F-43m SiGe containing 7.3×10²⁰ cm⁻³ of Tl_Ge defects (3.12% of Ge sites), ordered alloy at its undoped r2SCAN lattice constants, regularly spaced neutral dopants with local -43m symmetry | r2SCAN (remark: not checked against measurements) | mean nearest-neighbour distance of thallium: 2.528 Å | displacement of the Tl atom from its ideal lattice site: 0.00 Å | mean nearest-neighbour distance at the substitution site in the pristine host: 2.402 Å
dissociative electron ionisation of an isolated SiHClBr2 molecule giving neutral SiHClBr, Br⁺ and 2 outgoing electrons | r2SCAN-D4//ωB97X-D3(BJ) (remark: not checked against measurements) | thermodynamic threshold energy at 0 K: 15.65 eV
amorphous InGaZnO4, In atom (neighbours O at 2.10, 2.11, 2.12, 2.15 and 2.21 Å; nearest metal Ga at 3.00 Å; 2.42 Å from the defect) at an O vacancy (charge +1; the missing O was bonded to 2 In and 2 Zn; nearest metals In at 2.1 Å, Zn at 2.4 Å, In at 2.4 Å, Zn at 2.8 Å and Zn at 3.8 Å) | r2SCAN (remark: not checked against measurements; a learned potential made the glass; it may ionize in a larger cell; this method's Ga and In couplings were 30 to 70% too small in two measured radicals; the isotropic part lacks core polarization; this form is never the stable one in HSE06) | isotropic hyperfine interaction with the indium-115 nucleus: 192 MHz | ¹¹⁵In A-tensor principal value (smallest by absolute value): 188 MHz | principal hyperfine parameter A_ii of ¹¹⁵In (second largest in magnitude): 189 MHz | ¹¹⁵In hyperfine coupling tensor principal component (largest in magnitude): 198 MHz
amorphous In-Ga-Zn oxide (In:Ga:Zn = 1:3:6), O atom (bonded to 1 In and 3 Zn; 3.16 Å from the defect) at an O vacancy (charge 0; the missing O was bonded to 1 In and 2 Zn; nearest metals Zn at 1.6 Å, Zn at 1.7 Å, In at 1.9 Å, Zn at 3.0 Å and Zn at 3.0 Å) | LAK on r2SCAN geometries (remark: such values missed their lab check; a learned potential made the glass) | ¹⁷O quadrupole coupling constant (C_Q): 1.31 MHz
amorphous SiO2 with 4.1 OH per nm², reaction O-H* + Ru(EtCp)(dmpd) → O-Ru(EtCp)* + Hdmpd (Ru(EtCp)(dmpd) = (2,4-dimethylpentadienyl)(ethylcyclopentadienyl)ruthenium) at a full inhibitor layer of bis(dimethylamino)dimethylsilane (bound by SiMe2(NMe2)2 + H* → SiC4H12N* + C2H7N; 2.1 per nm²), less one molecule per cell,, 1.45 nm² cell | optB88-vdW//r2SCAN+rVV10 (remark: not checked against measurements; from a constrained structure, not a true saddle; one patch of a glass that a learned potential made; the reference layer relaxed to a lower form; the slab has a lower form) | transition-state energy referenced to the reactants at infinite separation: -0.04 eV | activation energy E_a referenced to the adsorbed state: 1.16 eV | increase in TS energy caused by the inhibitor, relative to the uninhibited surface, each at its best site: 0.79 eV
dissociative electron capture by gaseous MgF(OH) to give Mg(OH)⁻ and atomic fluorine | B2GP-PLYP-D3(BJ)//ωB97X-D3(BJ) (remark: not checked against measurements) | thermodynamic threshold energy at 0 K: 4.93 eV
[Ru(H2O)6]3+ + F- = [RuF(H2O)5]2+ + H2O (aqueous) | r2SCAN-D4/SMD//B3LYP-D4 with 12 explicit outer waters (remark: the same calculation in ωB97M-V/SMD missed its lab check; the method's mean absolute error on like measurements is 1.9 log units) | base-10 logarithm of the binding constant K at 25 °C: 2.1
half-Heusler MgNiSb (F-43m), structure optimized with r2SCAN | LAK | areal ballistic conductance for transport normal to the (001) plane: 0.704 ×10¹⁵ S/m² | areal ballistic conductance for transport normal to the (110) plane: 0.694 ×10¹⁵ S/m² | areal ballistic conductance for transport normal to the (111) plane: 0.737 ×10¹⁵ S/m²
a-In-Zn-O (cation ratio In:Zn = 1:1), In atom (bonded to 5 O at 2.07 to 2.18 Å), non-defective cell, melt-quench realization 3 | r2SCAN (remark: such values missed their lab check, which had only other elements; a learned potential made the glass) | C_Q(¹¹⁵In): 278 MHz | quadrupolar asymmetry: 0.52
a-In-Ga-O (cation ratio In:Ga = 3:1), Ga atom (bonded to 5 O; 3.22 Å from the defect) at an O vacancy (charge 0; the missing O was bonded to 1 In and 2 Ga; nearest metals Ga at 2.0 Å, In at 2.0 Å, Ga at 2.7 Å, Ga at 3.2 Å and In at 3.5 Å) | r2SCAN (remark: such values missed their lab check; a learned potential made the glass) | C_Q(⁷¹Ga): 11.5 MHz | quadrupolar asymmetry: 0.73
gaseous RhI4, name: rhodium tetraiodide | ωB97M-V//ωB97X-D3(BJ) (remark: a ground state's spin is unsure; spin-contaminated) | energy of the rearranged cation relative to the cation at the neutral geometry: -0.66 eV
RuO2 adsorbed on Ru(0001) with an Si precoverage of 15.7 nm⁻², simulation cell of 1.02 nm² in the surface plane | r2SCAN+rVV10//rev-vdW-DF2 (remark: the same calculation in rev-vdW-DF2 missed its lab check on clean surfaces; the layer is metastable) | surface binding energy of the adsorbate, E_b (negative if bound): -7.38 eV | coverage-induced change in adsorption energy from the clean surface (positive if weaker): -1.87 eV
bare Cu(111), ordered monolayer of the carboxylic acid C5H10O2 (R-COOH → RCOO* + ½ H2, R = butyl), 4.55 molecules per nm², 1 per cell | optB88-vdW on rev-vdW-DF2 geometries (remark: this kind of calculation missed its lab check; such changes were mostly too negative; noisy by about 0.05 eV) | change in work function after coating (Δφ): -1.07 eV
Na atom inserted into amorphous Y2O3, q = +1 e, averaged over the simulation cells | r2SCAN (remark: a learned potential made the glass) | Q_Bader(Na) at the saddle point of the migration path: 0.83 e | total magnetic moment at the transition state of migration: 0 μB | nearest-neighbor distance of Na at the transition state of migration: 2.09 Å | host strain energy at the saddle point of the hop: 1.38 eV
polar orthorhombic (Pca21) ZrO2 with Sc on 6.25% of the cation sites and Ta on 6.25% of the cation sites, stress-free, one quasi-random Zr28Sc2Ta2O64 cell, uniform polarization reversal with the polar and spacer layers swapping roles | PBEsol (remark: not checked against measurements; another path to the same state is lower) | barrier height for polarization switching: 93.7 meV per formula unit
Mo3B2 (P4/mbm) | TASK (remark: not checked against measurements) | total Fermi surface area, summed over both spins: 34.7 Å⁻² | average carrier speed at the Fermi level: 6.32 ×10⁵ m/s | N(E_F): 0.438 states/(eV atom)